Simulation summary

When SiH2I adsorbed on Ni-terminated δ-Ni2Si(100) (axes b < a < c) precovered with 2.9 PF3 per nm² (1.05 nm² cell) is calculated with rev-vdW-DF2 (remark: the layer rearranges into a higher form than its reference, and a lower one may exist), the shortest adsorbate-to-substrate Si–Ni bond distance is 2.23 angstrom, the shortest adsorbate-to-substrate H–Ni bond distance is 1.62 angstrom, the shortest adsorbate-to-substrate I–Ni bond distance is 2.65 angstrom, the max. Si-H bond length (adsorbate) is 1.68 angstrom and the intramolecular Si–I bond length of the adsorbed species is 2.68 angstrom.